DFT results

| compound | symmetry | system | functional | remark | result | experiment |
|---|---|---|---|---|---|---|
| InSb$_{3}$Se$_{6}$ (30$\bar{1}$) | P2$_{1}$/m | - | r2SCAN+rVV10 | perhaps lowered by a distortion | surface energy 0.2 J/m² | - |
| rhombohedral Lu$_{6}$MoO$_{12}$ | - | - | HSE06 hybrid DFT | - | calculated band gap 3.6 eV | - |
| Mn$_{11}$Pd$_{21}$ | P4/mmm | - | r2SCAN, Reuss's bound at 300 K | - | Reuss bulk modulus at 300 K by r2SCAN 143.0 GPa | - |
| ordered Cs$_{0.5}$K$_{0.5}$ClO$_{4}$ | R$\bar{3}$m | - | strained cells' levels (r2SCAN, without spin-orbit coupling) | - | electrons' deformation potential 2.3 eV | - |
| defect chalcopyrite zinc gallium telluride | I$\bar{4}$ | - | HSE06 hybrid DFT | - | complexity factor of the holes in HSE06 1.1; hole mass in HSE06, in the lightest direction 0.52 mₑ; hole mass in HSE06, in the heaviest direction 0.53 mₑ; least vertical distance from the holes' band to the next, near its edge, in HSE06 0.03 eV; assured complexity factor of the holes in HSE06 1.1; assured density-of-states mass of the holes in HSE06 0.57 mₑ | - |
| TiSn$_{2}$O$_{6}$ | P4$_{2}$/mnm | - | DD-RSH-CAM with spin-orbit coupling | - | calculated band gap 4.9 eV | - |
| Nb$_{3}$Co$_{2}$Si | Fd$\bar{3}$m | - | r2SCAN meta-GGA | - | energy of formation -0.3 eV per atom | - |
| ordered Ge$_{0.25}$Si$_{0.75}$O$_{2}$ | Immm | - | r2SCAN meta-GGA | - | density 4.82 g/cm³; energy above competing phases 131 meV/atom; cohesive energy 5.94 eV/atom | - |
| PbSc$_{2}$Se$_{4}$ | Pnma | - | G0W0 from r2SCAN (with r2SCAN's spin-orbit coupling added) | - | calculated least direct gap by G0W0 with spin-orbit coupling 2.49 eV; calculated excess of the least direct gap over the band gap by G0W0 with spin-orbit coupling 0.36 eV | - |
| Ta$_{2}$Ge | Pnma | - | r2SCAN meta-GGA | - | root-mean-square Fermi velocity 4.65 10⁵ m/s | - |
| Ta$_{3}$Mo | Fm$\bar{3}$m | - | the Boltzmann equation for a metal (r2SCAN, scaled by Ziman's formula, with PBEsol's spin-orbit correction) | - | phonon-limited resistivity at 77 K by Ziman's formula in r2SCAN, with any correction for spin-orbit coupling 1.92 μΩ cm | - |
| Fe$_{7}$PtN$_{2}$ | Fm$\bar{3}$m | - | Meep, on r2SCAN | - | wire-grid extinction ratio at 193 nm 18.8 dB; wire-grid transmittance at 193 nm 31 % | - |
| KCa$_{2}$LaF$_{8}$ (112) | I4/mmm | - | r2SCAN meta-GGA | - | surface energy 0.4 J/m² | - |
| Ag2HgSnTe4 | No. 121 | (105)-oriented surface | r2SCAN+rVV10 | - | surface energy 0.4 J/m² | - |
| ZnAl$_{2}$GeN$_{4}$ | Pmn2$_{1}$ | temperature: 300 | Boltzmann equation in r2SCAN | - | mean lattice thermal conductivity at 300 K by the Boltzmann equation in r2SCAN 71.44 W/(m K); lattice thermal conductivity in its worst direction at 300 K by the Boltzmann equation in r2SCAN 63.25 W/(m K); ratio of the best direction's lattice thermal conductivity to the worst's at 300 K by the Boltzmann equation in r2SCAN 1.20; mean width of the phonons, as a share of their frequency, in r2SCAN at 300 K 0.4 %; share of the lattice thermal conductivity that is tunnelling between modes at 300 K by the Boltzmann equation in r2SCAN 0.00 % | - |
| NiSO$_{4}$ (nickelous sulfate) | Cmcm | - | r2SCAN+U+rVV10 | - | density 4.07 g/cm³; energy above competing phases -118 meV/atom | density 4.01 g/cm³ (orthorhombic, 298 K) |
| Ca2BiMnO6 | P21/c | - | r2SCAN meta-GGA | - | largest atomic moment 2.66 μB; lead of parallel spins over the best other order -18 meV per magnetic atom | - |
| pašavaite (Pd$_{3}$Pb$_{2}$Te$_{2}$) | - | - | r2SCAN+rVV10 | - | shear modulus 21 GPa; Young's modulus 55 GPa | - |
| NaLa$_{5}$Te$_{8}$ | I$\bar{4}$ | - | HSE06 hybrid DFT | - | lattice thermal conductivity along a at 300 K by the Boltzmann equation in HSE06 0.94 W/(m K); lattice thermal conductivity along b at 300 K by the Boltzmann equation in HSE06 0.94 W/(m K); lattice thermal conductivity along c at 300 K by the Boltzmann equation in HSE06 1.01 W/(m K); free path beyond which half of the heat is carried at 300 K by the Boltzmann equation in HSE06 13.9 nm; mean lattice thermal conductivity with one isotope of each element at 300 K by the Boltzmann equation in HSE06 0.96 W/(m K); share of the heat-carrying phonons' scattering that is by four-phonon collisions at 300 K by the Boltzmann equation in HSE06 11.0 % | - |
| Ba4Ir3O10 | P21/c | - | r2SCAN meta-GGA | the magnetic order is undecided | net moment 0.1 μB per atom | - |
| MgMnFeTaO$_{6}$ | R3 | - | r2SCAN+U | - | shear modulus 78 GPa; Young's modulus 203 GPa | - |
| HfCrSi | Pnma | - | r2SCAN, from the optical spectrum | - | plasma energy of the free electrons 2.84 eV | - |
| MgBe2N2 | P-3m1 | - | r2SCAN meta-GGA | - | shear modulus 182 GPa; Young's modulus 418 GPa | - |
| Ca4Bi2O9 | P-3c1 | - | HSE06 hybrid DFT | - | volume 14 Å³ per atom | - |